Simulation summary

We ran r2SCAN+rVV10 shifted to the HSE06 gap on Cs2LiGeCl5 [Cmc21] and found that its n (E ∥ a, λ = 589 nm) is 1.86, its refractive index n_b at 589 nm is 1.82 and its refractive index for 589 nm light polarised parallel to the c-axis is 1.81.

We ran r²SCAN on AuAs4 [P2_1/c] and found that its E_form is 0.02 eV per atom.

When CaZn2Ga2 [I4/mmm] is calculated with r²SCAN, the unscreened Drude plasma energy is 7.03 eV, the minimum principal-axis bare plasma energy ħω_p,min is 6.37 eV, the first (lowest) plasmon energy is 13.10 eV, the plasmonic FOM (−Re ε/Im ε) at 633 nm is 0.77, the absorptance averaged over the solar spectrum in the opaque limit is 33 % and the daylight transmission at 10 nm thickness is 28 %.

When Mg2ScCr3Se8 [R-3m] is calculated with r²SCAN, the volume is 22.7 Å3/atom.

We ran r²SCAN on Sr3Mg2Sn9 [Immm] and found that its Sn 5s electron count per atom (filled states) is 1.7, its E_F-referenced center of mass of the occupied Sn 5s partial DOS is -7.24 eV, its Sn 5p electron count per atom (filled states) is 3.0 and its E_F-referenced center of mass of the occupied Sn 5p partial DOS is -2.87 eV.

We ran r²SCAN on Mg2Pt4Al3 [Cmce] and found that its DOS at the Fermi level (SOC included) is 0.32 per eV per atom and its E_coh with spin-orbit coupling is 4.79 eV per atom.

We ran HSE06 on Ni5GeS2 [I4/mmm] and found that its theoretical band-gap energy is 0.00 eV.

We ran r²SCAN on PbHg2O4 [C2/m] and found that its electron effective mass at 23° from the c axis is 0.24 m_e, its electron effective mass along a direction 20° from [101] is 0.33 m_e and its conduction-band effective mass along b is 0.48 m_e.

We ran r²SCAN on Sc3Ru2Ir [P-3m1] and found that its stiffness matrix element C11 is 252 GPa, its stiffness matrix element C12 is 112 GPa, its stiffness matrix element C13 is 122 GPa, its stiffness matrix element C33 is 241 GPa, its stiffness matrix element C44 is 80.9 GPa and its stiffness matrix element C14 is 15.8 GPa.

When V2S3 [P2_1/c] is calculated with r²SCAN, the mean V Bader volume is 9.4 Å3 and the mean S Bader volume is 22.4 Å3.

When Hf3NbMn4 [Pmmm] is calculated with r²SCAN, the ρλ product along the least favorable axis is 15.0 ×10⁻¹⁶ Ω m² and the transport spin polarization is 20 %.

We ran r²SCAN on Ca2Ir2Cu [Immm] and found that its plasma frequency is 4.41 eV, its rms electron group velocity at E_F is 6.66 ×10⁵ m/s, its ρ_0λ product is 18.4 ×10⁻¹⁶ Ω m², its smallest principal plasma frequency is 2.05 eV, its highest plasma frequency ω_p in any direction is 6.99 eV and its best-axis ρλ is 7.84 ×10⁻¹⁶ Ω m².